DFT (r2SCAN) gives CoNi₃Cu₄(11-20) surface (R3m) (film thickness 6.2 Å) an average DOS within approximately ±0.2 eV of the Fermi level of 0.701 states/eV per atom, a spin polarization near EF of -56.65 % and a largest local spin magnetic moment μ_spin of 2.114 Bohr magnetons.